First-principles data

[HSE] N_O defect in amorphous InGaZnO4 with a low mass density of 5.53 g cm⁻³, original local environment of the O site: 2 Zn at 2.07 and 2.17 Å, 2 In at 2.09 and 2.15 Å (remark: a learned potential made the glass; not checked against measurements, and a related check on crystals missed; a single hole may be bound too weakly; one site in one model): effective correlation energy U_eff = 0.79 eV
[TASK] substitutional C on the Si site near the SiO2/4H-SiC(1-100) interface, site coordinated to 4 C in the 4H-SiC layer, at a distance of 2.8 Å from interface 1 (remark: one site in one model; not converged with the cell's size; the same calculation in HSE06 missed its lab check): defect effective U parameter centered on charge state -1 = -0.09 eV